* rhombohedral FeCr₃Ta₂ (R3̄m, No. 166): MACE-MPA-0 (machine-learned potential) (remark: without LO-TO splitting) highest phonon wavenumber at q = 0 (without LO–TO splitting) 298 cm⁻¹
* Pb3NiO4 (R-3c): MACE-MPA-0 (machine-learned potential) (remark: without LO-TO splitting) highest phonon wavenumber at q = 0 (without LO–TO splitting) 498 cm⁻¹
* monoclinic SnF₄ (C2/c, No. 15), at a pressure of 4 GPa: HSE06+D3 (remark: without LO-TO splitting) highest phonon wavenumber at q = 0 (without LO–TO splitting) 569 cm⁻¹
* rhombohedral BiTiSc₂O₆ (R3, No. 146): MACE-MPA-0 (machine-learned potential) (remark: without LO-TO splitting) highest phonon wavenumber at q = 0 (without LO–TO splitting) 563 cm⁻¹
* LaZnPS (R-3m): BEEF-vdW (remark: without LO-TO splitting) highest phonon wavenumber at q = 0 (without LO–TO splitting) 270 cm⁻¹
* monoclinic Ga₂In₂N₃As (Pm, No. 6): PBEsol (remark: without LO-TO splitting) highest phonon wavenumber at q = 0 (without LO–TO splitting) 658 cm⁻¹
* tetragonal ordered AlP₀.₅As₀.₅ (P4̄m2, No. 115): rev-vdW-DF2 (remark: without LO-TO splitting) highest phonon wavenumber at q = 0 (without LO–TO splitting) 404 cm⁻¹
* rhombohedral SnCuAu₂ (R3m, No. 160): PBEsol (remark: without LO-TO splitting) highest phonon wavenumber at q = 0 (without LO–TO splitting) 188 cm⁻¹
* LaAu4Ga3 (P4/mmm): PBEsol (remark: without LO-TO splitting) highest phonon wavenumber at q = 0 (without LO–TO splitting) 229 cm⁻¹
* tetragonal In₃MgCo₄ (P4/mmm, No. 123): PET-OMat-S (machine-learned potential) (remark: without LO-TO splitting) highest phonon wavenumber at q = 0 (without LO–TO splitting) 314 cm⁻¹
* trigonal Ti₃Se₂Te₄ (P3̄m1, No. 164): rVV10 (remark: without LO-TO splitting) highest phonon wavenumber at q = 0 (without LO–TO splitting) 269 cm⁻¹
* tetragonal Sn₂PbCaO₆ (P4/mmm, No. 123): SevenNet-l3i5 (machine-learned potential) (remark: without LO-TO splitting) highest phonon wavenumber at q = 0 (without LO–TO splitting) 746 cm⁻¹